DFT results

1. La5Co2Ga [I4/mcm]: r²SCAN quadrupole coupling size (Ga) 5.68 MHz, highest NQR line (Ga) 2.84 MHz
2. Ga1 Nb1 Ti3 [P2$_{1}$/m]: r²SCAN quadrupole coupling size (Ga) 9.02 MHz, highest NQR line (Ga) 4.91 MHz